Calculations on the (110) face of B2 TiRu (10.9 Å thick layer) with DFT-PBE yield an average nearest-neighbor distance ⟨d_NN⟩ of 2.617 angstrom, a z_max − z_min of the slab's atomic positions of 8.736 angstrom and a minimum interatomic distance of 2.541 angstrom. With DFT-PBE, we obtain for the (100) surface of FeNiB2 (space group Pmn21) (7.7 Å film) (remark: doubtful) an average nearest-neighbor distance ⟨d_NN⟩ of 1.937 angstrom, a z_max − z_min of the slab's atomic positions of 6.181 angstrom and a minimum interatomic distance of 1.789 angstrom. With DFT-PBEsol, we obtain for the (010) surface of Na2ZnSnO4 (space group C2/m) (7.9 Å film) an average nearest-neighbor distance ⟨d_NN⟩ of 2.084 angstrom, a z_max − z_min of the slab's atomic positions of 6.693 angstrom and a minimum interatomic distance of 1.925 angstrom. Calculations on the (100) face of Sc3Al2N5 (space group C2/m, #12) (13.9 Å thick layer) with DFT-PBE yield an average nearest-neighbor distance ⟨d_NN⟩ of 2.039 angstrom, a z_max − z_min of the slab's atomic positions of 13.17 angstrom and a minimum interatomic distance of 1.857 angstrom. Calculations on the (010) face of GaAl3PSb3 (space group Cm, #8) (8.5 Å thick layer) with DFT-PBEsol yield an average nearest-neighbor distance ⟨d_NN⟩ of 2.505 angstrom, a z_max − z_min of the slab's atomic positions of 7.306 angstrom and a minimum interatomic distance of 2.339 angstrom. With DFT-PBE, we obtain for the (100) surface of HfTiGeSi3 (space group C2) (8.7 Å film) an average nearest-neighbor distance ⟨d_NN⟩ of 2.564 angstrom, a z_max − z_min of the slab's atomic positions of 6.601 angstrom and a minimum interatomic distance of 2.418 angstrom. Calculations on the (110) face of InP (indium(III) phosphide) (4.2 Å thick layer) with DFT-PBE yield an average nearest-neighbor distance ⟨d_NN⟩ of 2.510 angstrom, a z_max − z_min of the slab's atomic positions of 2.574 angstrom and a minimum interatomic distance of 2.510 angstrom. Calculations on the (001) surface of rutile TiO2 (space group P42/mnm) (8.9 Å film) with DFT-PBE yield an average nearest-neighbor distance ⟨d_NN⟩ of 1.808 angstrom, a z_max − z_min of the slab's atomic positions of 7.687 angstrom and a minimum interatomic distance of 1.780 angstrom. Calculations on the (11-20) face of AuAg (space group P-6m2, #187) (5.8 Å thick layer) with DFT-PBE yield an average nearest-neighbor distance ⟨d_NN⟩ of 2.775 angstrom, a z_max − z_min of the slab's atomic positions of 4.263 angstrom and a minimum interatomic distance of 2.714 angstrom. Calculations on the (11-20) surface of ZnSiN2 (space group R3m) (9.3 Å film) with DFT-PBE yield an average nearest-neighbor distance ⟨d_NN⟩ of 1.770 angstrom, a z_max − z_min of the slab's atomic positions of 8.515 angstrom and a minimum interatomic distance of 1.643 angstrom. Calculations on a two-dimensional (2D) nanosheet of ZnPS3 (space group C2/m, #12) (3-layer slab) with PBE+D3(BJ) yield an average nearest-neighbor distance ⟨d_NN⟩ of 2.142 angstrom, a thickness between the outermost atoms of 16.02 angstrom and a mean interlayer spacing ⟨d⟩ of 6.397 angstrom. With DFT-PBEsol, we obtain for the (010) face of TiNbSi4 (space group Amm2, #38) (5.3 Å thick layer) an average nearest-neighbor distance ⟨d_NN⟩ of 2.486 angstrom, a z_max − z_min of the slab's atomic positions of 3.794 angstrom and a minimum interatomic distance of 2.391 angstrom. With DFT-PBEsol, we obtain for the (100) surface of B-type Sc2O3 (space group C2/m) (17.2 Å film) an average nearest-neighbor distance ⟨d_NN⟩ of 2.054 angstrom, a z_max − z_min of the slab's atomic positions of 16.20 angstrom and a minimum interatomic distance of 2.001 angstrom. Calculations on the (0001) face of D019 Ti3Sn (space group P6_3/mmc, #194) (9.5 Å thick layer) with DFT-PBE yield an average nearest-neighbor distance ⟨d_NN⟩ of 2.810 angstrom, a z_max − z_min of the slab's atomic positions of 7.715 angstrom and a minimum interatomic distance of 2.771 angstrom. With DFT-PBE, we obtain for the (101) face of CsMn2P2 (space group I4/mmm, #139) (11.1 Å thick layer) an average nearest-neighbor distance ⟨d_NN⟩ of 2.510 angstrom, a z_max − z_min of the slab's atomic positions of 9.875 angstrom and a minimum interatomic distance of 2.214 angstrom. With DFT-PBE, we obtain for the (11-20) face of HfWN2 (space group P-6m2, #187) (8.9 Å thick layer) an average nearest-neighbor distance ⟨d_NN⟩ of 2.114 angstrom, a z_max − z_min of the slab's atomic positions of 7.565 angstrom and a minimum interatomic distance of 2.023 angstrom. Calculations on the (11-20) surface of Pb5S2Se2Te (space group R-3m) (6.5 Å film) with DFT-PBEsol yield an average nearest-neighbor distance ⟨d_NN⟩ of 2.827 angstrom, a z_max − z_min of the slab's atomic positions of 4.582 angstrom and a minimum interatomic distance of 2.641 angstrom. Calculations on the (10-10) surface of WN (space group P63mc) (7.6 Å film) with DFT-PBE yield an average nearest-neighbor distance ⟨d_NN⟩ of 1.981 angstrom, a z_max − z_min of the slab's atomic positions of 5.969 angstrom and a minimum interatomic distance of 1.925 angstrom. With DFT (LDA), we obtain for the (100) face of TaNiAl2 (space group I-4m2, #119) (5.6 Å thick layer) an average nearest-neighbor distance ⟨d_NN⟩ of 2.569 angstrom, a z_max − z_min of the slab's atomic positions of 3.989 angstrom and a minimum interatomic distance of 2.503 angstrom. With r²SCAN+D3(BJ), we obtain for a two-dimensional (2D) nanosheet of 1T-titanium diselenide (space group P-3m1, #164) (5-layer slab) an average nearest-neighbor distance ⟨d_NN⟩ of 2.547 angstrom, a thickness between the outermost atoms of 27.29 angstrom and a mean interlayer spacing ⟨d⟩ of 6.058 angstrom. With DFT (r2SCAN), we obtain for the (11-20) surface of GeSnSSe (space group R3m) (8.0 Å film) an average nearest-neighbor distance ⟨d_NN⟩ of 2.545 angstrom, a z_max − z_min of the slab's atomic positions of 6.291 angstrom and a minimum interatomic distance of 2.499 angstrom. Calculations on the (110) face of TaCo2Ag (space group Fm-3m, #225) (4.3 Å thick layer) with DFT-PBE yield an average nearest-neighbor distance ⟨d_NN⟩ of 2.463 angstrom, a z_max − z_min of the slab's atomic positions of 2.975 angstrom and a minimum interatomic distance of 2.372 angstrom. With PBE+D3(BJ), we obtain for a two-dimensional (2D) nanosheet of InTe (indium monotelluride) (space group P-6m2, #187) (2-layer slab) an average nearest-neighbor distance ⟨d_NN⟩ of 2.824 angstrom, a thickness between the outermost atoms of 14.30 angstrom and a mean interlayer spacing ⟨d⟩ of 8.699 angstrom. Calculations on a two-dimensional (2D) nanosheet of TiSnSe4 (space group P2_1/m, #11) (2-layer slab) with PBE+D3(BJ) yield an average nearest-neighbor distance ⟨d_NN⟩ of 2.588 angstrom, a thickness between the outermost atoms of 9.307 angstrom and a mean interlayer spacing ⟨d⟩ of 5.994 angstrom. With DFT-PBE, we obtain for the (100) face of NiPt (space group C2/m, #12) (13.1 Å thick layer) an average nearest-neighbor distance ⟨d_NN⟩ of 2.597 angstrom, a z_max − z_min of the slab's atomic positions of 10.96 angstrom and a minimum interatomic distance of 2.590 angstrom. Calculations on a (010) slab of RuTe2 (ruthenium ditelluride) (thickness of about 13 Å, with substitution of the outermost Te by S) with DFT-PBEsol yield an average nearest-neighbor distance ⟨d_NN⟩ of 2.516 angstrom, a thickness between the outermost atoms of 10.52 angstrom and a nearest-neighbour separation between a substitutional atom and the host film of 2.357 angstrom. With PBE+D3(BJ), we obtain for a two-dimensional (2D) nanosheet of Sn2S3Se (space group Pmn2_1, #31) (2-layer slab) an average nearest-neighbor distance ⟨d_NN⟩ of 2.607 angstrom, a thickness between the outermost atoms of 9.027 angstrom and a mean interlayer spacing ⟨d⟩ of 5.910 angstrom. Calculations on the (100) face of KC (space group Immm, #71) (7.0 Å thick layer) with DFT-PBEsol yield an average nearest-neighbor distance ⟨d_NN⟩ of 2.087 angstrom, a z_max − z_min of the slab's atomic positions of 4.563 angstrom and a minimum interatomic distance of 1.265 angstrom. Calculations on the (11-20) face of In2PAs (space group R-3m, #166) (7.8 Å thick layer) with DFT (r2SCAN) yield an average nearest-neighbor distance ⟨d_NN⟩ of 2.632 angstrom, a z_max − z_min of the slab's atomic positions of 6.201 angstrom and a minimum interatomic distance of 2.603 angstrom. Calculations on the (11-20) surface of GeSiCSn (space group P3m1) (7.4 Å film) with DFT-PBEsol yield an average nearest-neighbor distance ⟨d_NN⟩ of 2.045 angstrom, a z_max − z_min of the slab's atomic positions of 6.868 angstrom and a minimum interatomic distance of 1.775 angstrom. With DFT-PBEsol, we obtain for the (100) surface of Ta3Ga2 (space group P4/mbm) (10.3 Å film) an average nearest-neighbor distance ⟨d_NN⟩ of 2.597 angstrom, a z_max − z_min of the slab's atomic positions of 9.114 angstrom and a minimum interatomic distance of 2.489 angstrom. Calculations on the (11-20) surface of Cd2SeTe (space group R3m) (11.1 Å film) with DFT-PBEsol yield an average nearest-neighbor distance ⟨d_NN⟩ of 2.641 angstrom, a z_max − z_min of the slab's atomic positions of 9.595 angstrom and a minimum interatomic distance of 2.566 angstrom.